| crystal | symmetry | case | method | remark | result |
|---|---|---|---|---|---|
| α-quartz silica | P3_221 | substitutional Ag on the Si site (AgSi), total spin moment of 1 μB in the -2 charge state and 0 μB in the -3 charge state, with a metastable structure in the -2 charge state | DD-r²SCAN | an unsure charge correction | mass-weighted atomic displacement between the relaxed -2 and -3 charge states 11.39 amu^½ Å; maximum atomic displacement between charge states -2 and -3 0.95 angstrom |
| reaction TiBr4* + SiCl3* → TiBr3* + SiBrCl3* on Si-terminated TiSi(210) (axes b < c < a) | - | - | optB88-vdW//rev-vdW-DF2 | the same calculation in rev-vdW-DF2 missed its lab check; only an estimate, as no saddle converged; the top lies below the separated reactants or products | activation barrier with respect to the separately adsorbed reactants 1.31 eV |
| zincblende Si0.5Ge0.5 | - | B–F defect pair (B_Ge–F_i), an ordered alloy, charge -1, spin 1/2, about Cs symmetry, nucleus: Si with 4 Ge at 2.39 to 2.40 Å, 5.51 Å from the atom with the most spin | HSE06 | this charge is never the stable one; probably depends on the cell's size; the isotropic part lacks core polarization | weakest principal silicon-29 hyperfine coupling -45.1 MHz; ²⁹Si A-tensor principal component of second-largest magnitude -45.2 MHz; ²⁹Si A-tensor eigenvalue of greatest magnitude -54.9 MHz |
| CH3C(CH3)N adsorbate on Al/Cu-terminated η2-CuAl(001) slab (axes b < c < a) | - | - | r²SCAN+rVV10//rev-vdW-DF2 | the same calculation in rev-vdW-DF2 missed its lab check | energy of formation from CH4(g), NH3(g) and H2(g) 1.98 eV |
| Ru(10-10) with its terrace covered by 1.1 Cl per nm² | - | etch step *RuCl3 + *Cl → RuCl4(g) (the Ru is an adatom, and takes Cl from the terrace), lateral cell area of 0.92 nm² | RPBE//r²SCAN+rVV10 | not checked against measurements; a structure isn't fully relaxed; its electronic state is in doubt; r2SCAN+rVV10's magnetism here may be an artefact; the open-shell product is less sure | overall barrier height with desorption, max(E_j − E_i) for state j after state i 6.01 eV |
| Ta2AlC | P6_3/mmc | substitutional Ca on the Ta site (CaTa) | r2SCAN | - | magnetic moment on the Ca atom 0 μ_B; V_rel 9.0 Å³; minimum Ca-C distance 2.36 angstrom; minimum Ca-Al distance 2.84 angstrom |
| Mo/Mo(110), single adatom at a close-packed step with alternating Mo and Ni edge atoms | - | - | RPBE | the same calculation in r2SCAN+rVV10 missed its lab check on barriers; the adatom is metastable, as it's lower once it enters or rearranges the surface; the added element's arrangement is assumed | E_a for step descent by exchange (initial state at the upper step edge) 0.364 eV; ES barrier for descent by exchange, E_saddle(step) − E_saddle(terrace) 0.234 eV |
| otherwise H-passivated (110) surface of Si | - | band of the Si-H stretch of SiH3 bonded to Si (the lower in wavenumber of 2 such; 2 modes per cell) at the reacting site after the step SiH3CH3(g) → SiH3* + CH3* (at two bonded surface atoms (bare Si and bare Si)), lateral cell size 1.3 nm² | r²SCAN+rVV10 | the product may have lower forms | intensity-weighted centroid of the harmonic frequencies 2199 cm-1; band position with Morse anharmonic correction 2122 cm-1; harmonic frequency with H replaced by D 1581 cm-1 |